| formula | system | method | shortest O–Rh bond length between adsorbate and surface [angstrom] |
|---|---|---|---|
| adsorbed O atom on CHC-precovered Rh(211), CHC precoverage 3.7 × 10¹⁴ cm⁻² | slab cell with a surface area of 1.07 nm² | rev-vdW-DF2 | 1.98 |